Crystal & Symmetry & System & Functional & Remark & Result \\
\hline
amorphous Al2SiO5 & - & reaction Al-O + H2 → Al-H + H-O of one molecule with one Al-O bond, at one 1.76 Å bond picked as typical, with the attacked Al bonded to 4 O, and the leaving O to 3 Al at angles of 114° and 128° to the bond & r²SCAN+rVV10 & a learned potential made the glass; the attacked bond doesn't fully break; a higher saddle may lie on the way & calculated E$_g$ (Γ point, TS) 4.41 eV \\
amorphous GaZnO_x (Ga/Zn = 1/2) & - & O atom (bonded to 1 Ga and 2 Zn; 2.94 Å from the defect) at interstitial H (charge -1; as H on metal; nearest metals Zn at 1.7 Å, Ga at 1.7 Å, Ga at 2.7 Å, Zn at 2.8 Å and Zn at 3.1 Å) & r2SCAN & not checked against measurements; a learned potential made the glass; usually not the lowest form at this charge; without the cell's charged background, about 0.2 eV higher per unit of positive charge; with the core hole its sign may differ & initial-state oxygen 1s core-electron binding energy minus its mean value in the film without defects -0.02 eV; O 1s binding energy shift without final-state effects, relative to the same atom in the absence of the defect 0.05 eV \\
slab of Si(110) whose top-layer atoms are each capped with one H & - & etch step F(g) → F (on the site's neighbour Si), with the surface's Si-Si (the named bond) parted (the first reaction of F• near the Si-Si chain bond of (*Si)(*SiH)SiF2; once the site has reacted with 1 HF), 1.25 nm² supercell & r²SCAN+rVV10 & this method missed its lab check on barriers; another bond may react more easily; no saddle was found; semilocal DFT tends to lower or remove radicals' barriers & E$_{act}$ (measured from the beginning of the reaction pathway) 0.00 eV \\
a-InGaZnO (In:Ga:Zn = 2:1:2) & - & O atom (neighbours Zn at 2.01 Å (which has 4 O), In at 2.07 Å (4 O), In at 2.23 Å (6 O), In at 2.30 Å (6 O); 3.77 Å from the defect) at an O vacancy holding one H (charge -1; as H on metal; the missing O was bonded to 2 In and 1 Ga; nearest metals Ga at 1.6 Å, In at 1.6 Å, In at 2.8 Å, Ga at 3.2 Å and Zn at 3.5 Å) & LAK on r²SCAN geometries & such values missed their lab check; a learned potential made the glass; it may ionize in a larger cell; metals trap two of the electrons, and in HSE06 such forms are almost never as stable as charge +1 & ¹⁷O C_Q 1.97 MHz; EFG tensor asymmetry 0.51 \\
cleavage of the Ti–O bond by aqueous HF$_2$⁻ in the Ti(OH)$_3$-OTi(OH)$_3$ cluster model of TiO$_2$ & - & without additional explicit water molecules, etchant 1 mol L⁻¹, route in which the metal binds the incoming group first & r²SCAN-D4/SMD//B3LYP-D4 & this method missed its lab check; includes the metal's uptake of water; the metal may hold too few waters; with so few waters the separated reactants lie too high, so the etchant seems too reactive; forms with a further bridge, which can be much lower, were left out & relative free energy of the product complex (PC) at 25 °C, with the sum of the isolated reactants set to zero -38.2 kJ/mol \\
polar orthorhombic (Pca21) ZrO2 with Ti on 12.5% of the cation sites & - & (111) film at -2% biaxial strain, one quasi-random Zr28Ti4O64 cell, uniform polarization reversal with oxygen crossing the cation planes, through Pbcm & r2SCAN & the same calculation in r2SCAN+rVV10 missed its lab check; real films switch at far lower fields & ideal coercive field from the steepest point of the switching energy profile, forward 11.6 MV/cm; backward-switching intrinsic E$_c$, from the steepest gradient of the energy–polarization path 11.4 MV/cm \\
TiB$_2$ & P6/mmm & vacancy-mediated Zr diffusion, Ti-site substitutional–vacancy pair, vacancy also on the Ti site & PBEsol on r²SCAN geometries & not checked against measurements; may not be converged with the cell's size & solute–vacancy binding enthalpy at 0 K (positive when the pair is bound) 0.02 eV \\
gas-phase ligand exchange MoCp2Cl2 + AlCl3 → MoCpCl3 + AlCpCl2 & - & - & ωB97X-D3(BJ) & spin-contaminated & TS entropy at 298 K and 1 bar relative to separated reactants (singlet pathway, step 2 of 2) -189.9 J/(mol K); zero-point part of the activation enthalpy with respect to the separated reactants in step 2 of the 2-step singlet mechanism -2.2 kJ/mol \\
pristine TiN(100) & - & one impact of a neutral 25 eV Ar atom, incident along the surface normal, impact point 0.1 Å from the centre of the widest gap among the topmost atoms, path 1.40 Å from one top N and 1.58 Å from another top N, substrate at 0 K & RPBE molecular dynamics & not checked against measurements; one trajectory, not a mean & number of broken bonds remaining in the slab 0.00 \\
the gas-phase oxidative addition CoCl2 + SiH2Cl2 → CoH(SiHCl2)Cl2 & - & - & PW6B95-D3(BJ) on a saddle from the learned potential OrbMol-v2 & not checked against measurements; DFT didn't confirm this saddle & transition-state electronic energy relative to the separated reactants (quartet path) 243.0 kJ/mol \\
clean Ta(110) single-crystal surface & - & ordered monolayer of the phosphonic acid C18H39O3P (R-PO(OH)2 → RPO3* + H2, R = octadecyl), 3.72 × 10¹⁴ molecules/cm², 2 per cell & BEEF-vdW on rev-vdW-DF2 geometries & not checked against measurements & SAM formation energy per molecule vs the unfunctionalized surface and gas-phase precursor (negative if exothermic) -4.83 eV; work function of the unfunctionalized surface 5.01 eV \\
the gas-phase abstraction Ga(CH3)3 + CF3 → Ga(CH2)(CH3)2 + CHF3 & - & - & transition-state theory with Eckart tunneling on r²SCAN-D4//ωB97X-D3(BJ) & - & log10(k$_∞$/cm³ molecule⁻¹ s⁻¹) at 100 °C -15.2; log10(k$_∞$/cm³ molecule⁻¹ s⁻¹) at 200 °C -14.9; log10(k$_∞$/cm³ molecule⁻¹ s⁻¹) at 300 °C -14.7; log10(k$_∞$/cm³ molecule⁻¹ s⁻¹) at 400 °C -14.5 \\
a-InGaZnO (In:Ga:Zn = 1:3:6) & - & O atom (bonded to 2 Ga and 1 Zn; 3.71 Å from the defect) at interstitial H (charge +1; as a hydroxyl; nearest metals Zn at 2.3 Å, Zn at 2.4 Å, Zn at 2.8 Å, Zn at 2.9 Å and In at 2.9 Å) & r2SCAN & such values missed their lab check; a learned potential made the glass & ¹⁷O C_Q 5.85 MHz; EFG tensor asymmetry 0.54 \\
Mg,Nb:HfO$_2$, orthorhombic Pbcn, 6.25% Mg + 12.5% Nb on cation sites & - & cell and ions relaxed to zero stress, single Hf$_{26}$Nb$_4$Mg$_2$O$_{64}$ SQS cell & r²SCAN+rVV10 & - & effective number of nearest neighbors of O 2.8; mean interatomic distance from O to its bonded neighbors 2.062 Å \\
BN & F$\bar{4}$3m & Ni hopping between interstitial positions, path: the lowest for long-range travel, charge +2 & r2SCAN & a rival form or path lies close; not checked against measurements & diffusion barrier at -1.5% volume change under isotropic (hydrostatic) strain 1.381 eV; diffusion barrier at +1.5% volume change under isotropic (hydrostatic) strain 1.259 eV; activation energy for migration in the most favorable orientation, (001) biaxial strain of -2% 1.362 eV; activation energy for migration in the most favorable orientation, (001) biaxial strain of +2% 1.060 eV; minimum hopping barrier among orientations at ε = -1% under uniaxial stress σ ∥ [110] 1.189 eV; minimum hopping barrier among orientations at ε = +1% under uniaxial stress σ ∥ [110] 1.142 eV \\
monoclinic Ga$_2$O$_3$ & - & nearest-neighbor C$_{O}$–Cl$_{O}$ pair, charge 0, spin 1/2, on the O site with 3 Ga at a mean 1.91 Å and the O site with 4 Ga at a mean 2.01 Å, about Cs symmetry, nucleus: Ga with 4 O at 1.95 to 2.14 Å, 1 C at 1.97 Å and 1 Cl at 2.48 Å, 1.97 Å from the atom with the most spin, mean of 2 alike & DD-PBE0 on HSE06 geometries & this charge is never the stable one; the isotropic part lacks core polarization & ⁶⁹Ga isotropic hyperfine coupling -92.0 MHz; anisotropic part (A∥ − a$_{iso}$)/2 of the ⁶⁹Ga hyperfine interaction 4.84 MHz \\